- Sr2BN2F (Pnma), B vacancy, in the growth that favours it most: r2SCAN with HSE06 band edges ΔEf(q = -3) with the Fermi energy at the VBM 11.82 eV